compound  space group  method  remark  highest zone-center phonon frequency [cm⁻¹]
VCo3S4  P-43m  BEEF-vdW  without LO-TO splitting  455